C-on-Si substitutional center near the interface of SiO₂ with the polar basal planes of 4H-SiC, 4.9 Å into the amorphous SiO2 from interface 1, the Si face, (0001), of 4H-SiC against SiO2, at a site bonded to 4 O, Fermi level at the VBM of 4H-SiC, against graphite and Si by HISS (remark: one site in one model; not checked against measurements) -> formation energy (q = 0) 7.36 eV